Computed values

We ran PET-OMat-S+D3(BJ) (machine-learned potential) on Al2TeSe (R3m) and found that its heat of formation is -0.44 eV per atom.